At the r2SCAN level, Ta₃NbV₆Si₆ (tantalum niobium vanadium silicide) (space group Amm2) shows a lattice constant a of 4.889 Å, a lattice constant b of 12.91 Å and a lattice constant c of 7.113 Å.
At the r2SCAN level, Si on the Al site (Si_Al) (next to 2 As and 2 P) in Ga₃Al₄P₂As₅ (space group I-4m2) (site fraction 1/8) shows a lattice constant a of 3.981 Å, a lattice constant c of 38.87 Å, a mean distance from the doped site to its 4 nearest neighbours of 2.353 Å and a change in volume per atom of -0.508 %.
According to PBEsol, the (11-20) surface of ZrTiNi₂Ge₂ (zirconium titanium nickel germanide) (space group R3m) (6.0 Å thick) has a surface energy of 2.3 J/m2.
According to PBEsol, Al on the Co site (Al_Co) in a sheet of CoPtSe₄ (cobalt platinum selenide) (site fraction 1/6) has a substitution energy of -1.2 eV.
At the HSE06 level, Zn on the Mg site (Zn_Mg) in Li₂MgBr₄ (lithium magnesium bromide) (space group Cmmm) (site fraction 1/8) shows a lattice constant a of 7.823 Å, a lattice constant b of 11.04 Å, a lattice constant c of 3.858 Å, a mean distance from the doped site to its 6 nearest neighbours of 2.634 Å and a change in volume per atom of -0.254 %.
At the r2SCAN level, the (11-20) surface of YZrB₄ (yttrium zirconium boride) (space group P6/mmm) (4.8 Å thick) shows a work function of 3.6 eV.
According to HSE06, the (101) surface of Ba-Ca-Zn compound BaCaZn (space group P4/nmm) (11.1 Å thick) (remark: doubtful: it includes the strain energy of another functional's geometry) has a surface energy of 0.5 J/m2.
According to r2SCAN, neutral He in an interstitial position (Heᵢ) in V₂O₅ (vanadium pentoxide) (space group Cc) (28-atom simulation cell, V-rich chemical potentials) has a formation energy of 0.0 eV.
According to r2SCAN+SOC, Sr₂Zn₄GeSi₃ (space group P-4m2) has a density of states within about 0.4 eV of the Fermi level of 0.189 states/eV per atom.
According to PBEsol, Fe₆InGe (iron indium germanide) (space group P4/mmm) has a net magnetic moment of 1.7 μB/atom.
According to HSE06, BaMgRu₂O₈ (barium magnesium ruthenium oxide) (space group I-4) has a net magnetic moment of 0.2 μB/atom.
At the r2SCAN level, neutral antisite Al on the Ti sublattice (Al_Ti) in Ti-Ag-Al compound TiAgAl₃ (space group R3m) (35 atoms per supercell, pure elements as reference) shows a formation energy of -0.2 eV.
At the mBEEF level, Y2Sc2GaN5 (space group R3m) shows a calculated widest gap near the Fermi level of 0.922 eV and a calculated gap between filled and empty levels of 0.922 eV.
At the HSE06 level, the (100) surface of Fe8Co2Si (space group C2/m) (20.6 Å film) shows a work function of 4.2 eV.
According to optPBE-vdW, the (11-20) surface of Zr-Au-Ga compound ZrAuGa (space group P6₃mc) (8.7 Å thick) (remark: doubtful: it includes the strain energy of another functional's geometry) has a surface energy of 1.7 J/m2.
According to HISS, the (11-20) surface of Mg₂CdHgTe₄ (magnesium cadmium mercury telluride) (space group P3m1) (4.6 Å thick) has a calculated smallest direct gap of 3.264 eV.